Calculated properties

rhombohedral ordered Sr0.5Ca0.5S [R-3m], p-type carriers; r²SCAN + spin-orbit coupling; S at carrier concentration 1e+18 cm⁻³ and T = 600 K: 652 μV/K; S at carrier concentration 1e+19 cm⁻³ and T = 600 K: 455 μV/K; S at carrier concentration 1e+20 cm⁻³ and T = 600 K: 266 μV/K; S at carrier concentration 1e+21 cm⁻³ and T = 600 K: 115 μV/K
monoclinic ordered Cd0.5Zn0.5Te0.75Se0.25 [C2], conduction electrons; HSE06 + spin-orbit coupling; S at carrier concentration 1e+18 cm⁻³ and T = 600 K: -308 μV/K; S at carrier concentration 1e+19 cm⁻³ and T = 600 K: -135 μV/K; S at carrier concentration 1e+20 cm⁻³ and T = 600 K: -43 μV/K